{"compound": "Ca2Co3Zn", "space_group": "R-3m", "method": "PBEsol", "polycrystalline shear wave velocity [km s⁻¹]": 2.563, "ΘD (elastic) [K]": 342.3}
{"compound": "Sr2P2O7", "space_group": "C2/m", "method": "PBEsol", "polycrystalline shear wave velocity [km s⁻¹]": 2.665, "ΘD (elastic) [K]": 364.9}
{"compound": "CsRbPdH4", "space_group": "P-4n2", "method": "PBEsol", "polycrystalline shear wave velocity [km s⁻¹]": 1.246, "ΘD (elastic) [K]": 148.1}
{"compound": "Cd4ZnHgSe6", "space_group": "P1", "method": "Stillinger-Weber (force field)", "polycrystalline shear wave velocity [km s⁻¹]": 2.176, "ΘD (elastic) [K]": 240.9}
{"compound": "Sc4CuRuAg4", "space_group": "Cmmm, #65", "method": "r2SCAN", "polycrystalline shear wave velocity [km s⁻¹]": 2.277, "ΘD (elastic) [K]": 291.5}
{"compound": "ZnCdP4", "space_group": "Pc, #7", "method": "PBEsol", "polycrystalline shear wave velocity [km s⁻¹]": 3.005, "ΘD (elastic) [K]": 361.3}
{"compound": "Mg2Bi2S4BrCl", "space_group": "Cm, #8", "method": "HSE06", "polycrystalline shear wave velocity [km s⁻¹]": 2.159, "ΘD (elastic) [K]": 248.0}
{"compound": "Au2Cu", "space_group": "I4/mmm", "method": "PBEsol", "polycrystalline shear wave velocity [km s⁻¹]": 1.362, "ΘD (elastic) [K]": 185.9}
{"compound": "MgHgZnS3", "space_group": "Imm2, #44", "method": "PBEsol", "polycrystalline shear wave velocity [km s⁻¹]": 2.068, "ΘD (elastic) [K]": 246.3}
{"compound": "MoRuRhSi", "space_group": "I4/mmm, #139", "method": "PBEsol", "polycrystalline shear wave velocity [km s⁻¹]": 3.916, "ΘD (elastic) [K]": 547.7}
{"compound": "Rb2SiP2", "space_group": "Ibam", "method": "PBEsol", "polycrystalline shear wave velocity [km s⁻¹]": 1.979, "ΘD (elastic) [K]": 213.8}
{"compound": "RbNa2Sc3Te6", "space_group": "Cm", "method": "HSE12", "polycrystalline shear wave velocity [km s⁻¹]": 1.913, "ΘD (elastic) [K]": 201.6}
{"compound": "Mg4Mn4SiGe3", "space_group": "I4mm, #107", "method": "SevenNet-0 (machine-learned potential)", "polycrystalline shear wave velocity [km s⁻¹]": 2.021, "ΘD (elastic) [K]": 268.5}
{"compound": "ScAl4Sb4P", "space_group": "I-4", "method": "PBEsol", "polycrystalline shear wave velocity [km s⁻¹]": 2.081, "ΘD (elastic) [K]": 229.3}
{"compound": "Mg3HgTe4", "space_group": "P-43m", "method": "r2SCAN", "polycrystalline shear wave velocity [km s⁻¹]": 1.693, "ΘD (elastic) [K]": 174.5}
{"compound": "Zr8Co2NiPd", "space_group": "P422, #89", "method": "EAM (force field)", "polycrystalline shear wave velocity [km s⁻¹]": 1.976, "ΘD (elastic) [K]": 249.9}